Calculated properties

DFT (r2SCAN) gives the nitrogen–boron complex (NSi–BSi) in diamond cubic Si (charge 0, C3v symmetry, local vibrational mode: the highest of 2, 2-fold degenerate) a harmonic wavenumber of 698 cm-1, a harmonic vibrational frequency (64-site supercell, single k-point) of 697 cm-1 and a harmonic vibrational frequency with the defect's ¹¹B replaced by ¹⁰B of 725 cm-1. r2SCAN+rVV10 gives a gain peak (mostly the skeletal bend at C bonded to three C and N) in the infrared difference spectrum (after less before, reacting groups only, field normal to the surface, 20 cm-1 line width) of the step O-H* + Mo(NtBu)2(NMe2)2 → O-Mo(NtBu)2(NMe2)* + HNMe2 on α-cristobalite SiO₂(101) with a single-silanol density of 4.9 nm⁻² (1.6 nm² surface cell) (remark: such values missed their lab check in r2SCAN+rVV10; the product may have lower forms) a harmonic wavenumber of 1230 cm-1.